Computed values

r²SCAN+rVV10 gives the reaction Ge-S + HBr → Ge-Br + H-S of one molecule with one Ge-S bond in amorphous GeS2 (at one 2.21 Å bond picked for a low transition state, with the attacked Ge bonded to 4 S, and the leaving S to 2 Ge at an angle of 99° to the bond, in the product) (remark: a learned potential made the glass; the attacked bond doesn't fully break) a distance from the attacked Ge to the leaving S of 2.44 Å, a distance from the attacked Ge to the molecule's Br of 2.51 Å, a distance from the molecule's Br to the transferred H of 2.81 Å and a distance from the leaving S to the transferred H of 1.35 Å.